Simulation summary

| formula | space group | case | theory | remark | result |
|---|---|---|---|---|---|
| AuCsF4 | #12 | Pt_Au center (site 2 of 2), substitution level 1/4 | DD-r2SCANH | - | calculated energy of the lowest unoccupied state relative to the highest occupied state 5.190 eV; net μ_spin per cell 1 μB; largest local magnetic moment (spin contribution) 0.666 μB |
| Ag4CdGe2S7 | Cc | Zn substituting for Ge (site 2 of 2), 1 in 4 | HSE06 | - | calculated energy of the lowest unoccupied state relative to the highest occupied state 0.000 eV |
| ordered W0.75Mo0.25SSe0.5Te0.5 | #156 | V_S[0] center (site 4 of 4), 36 atoms per supercell | HSE06 | - | calculated energy of the lowest unoccupied state relative to the highest occupied state 0.055 eV |
| AlGa3N3P | #6 | O_N center (site 1 of 3), substitution level 1/12 | PBEsol+D3 | - | calculated energy of the lowest unoccupied state relative to the highest occupied state 0.000 eV |
| rock-salt InN | Fm-3m | Pd substituting for In, 25% Pd | r2SCAN | doubtful: a missing or small moment may come from starting with too little spin, or none | calculated energy of the lowest unoccupied state relative to the highest occupied state 0.000 eV |
| SnClBr | Pnma | neutral Cl interstitial, 24-atom cell | LDA | - | calculated energy of the lowest unoccupied state relative to the highest occupied state 0.000 eV |
| SnGeSi8 | P1 | neutral Si interstitial, 30-atom cell | HSE06 | - | calculated energy of the lowest unoccupied state relative to the highest occupied state 0.000 eV |
| Ag2CdS2Se2Sn | #42 | - | vdW-DF2 | - | calculated energy of the lowest unoccupied state relative to the highest occupied state 0.000 eV |